When a (001) film of LaSe (about 9 Å thick) is calculated with BLYP, the WF is 2.08 eV.
When the (010) surface of LaAu in Cmcm (17.0 Å film) is calculated with DFT-r2SCAN, the WF is 2.71 eV.
When a (1 0 0)-oriented surface of RuAl2 in I4/mmm, No. 139 (t_film = 15.6 Å) is calculated with DFT-PBE, the WF is 4.32 eV.
When a freestanding sheet of Sn4S4Te3Se in P3m1, No. 156 (2L) is calculated with PBEsol+D3 (remark: doubtful), the WF is 4.88 eV.
When a (10-10)-oriented surface of NiAs-type chromium antimonide (t_film = 10.4 Å) is calculated with DFT-PBEsol, the WF is 4.81 eV.
When a (1 0 0)-oriented surface of Ni3IrGe2Si2 in I4mm, No. 107 (t_film = 9.3 Å) is calculated with DFT-r2SCAN, the WF is 4.86 eV.
When a (0 1 0)-oriented surface of TiVSi4 in Amm2, No. 38 (t_film = 5.2 Å) is calculated with DFT-PBEsol, the WF is 4.58 eV.
We ran DFT-r2SCAN on the (11-20) surface of YTaC2 in R-3m (6.5 Å film) and found that its WF is 2.85 eV.
We ran DFT-PBEsol on a (0 0 1)-oriented surface of orthorhombic dicobalt phosphide (t_film = 6.5 Å) and found that its WF is 4.93 eV.
We ran revPBE on a (11-20)-oriented surface of TaMoCN in P3m1, No. 156 (t_film = 4.4 Å) and found that its WF is 3.89 eV.
We ran DFT-r2SCAN on a (0001)-oriented surface of HfSn2 in P6222, No. 180 (t_film = 5.1 Å) and found that its WF is 3.85 eV.
When a (110) film of ScS (about 11 Å thick) is calculated with DFT-PBEsol, the WF is 3.04 eV.
Measurements on NbSi2 (P6222) find a work function of 4.18 eV (298 K). When a (1 0 0)-oriented surface of C11b niobium disilicide in I4/mmm, No. 139 (t_film = 6.6 Å) is calculated with DFT-PBEsol, the WF is 4.15 eV.
When neutral Se on the Nb site (Se_Nb) in a sheet of NbSSe (supercell size: 36 atoms) is calculated with vdW-DF-cx (remark: doubtful), the WF is 5.86 eV.
When a (1 0 0)-oriented surface of B11 TiAg (t_film = 7.2 Å) is calculated with DFT-r2SCAN, the WF is 3.53 eV.
When a (1 0 0)-oriented surface of gamma-TiCu in P4/nmm, No. 129 (t_film = 6.2 Å) is calculated with DFT-PBEsol, the WF is 3.66 eV.